First-principles data

NiRhPdGa (F-43m) by DFT-LDA => DOS within ~0.2 eV of EF 1.198 states/eV per atom, average Fermi velocity 1.658 10⁵ m/s, DOS spin polarization near EF -47.54 %, maximum local spin moment 0.444 μ_B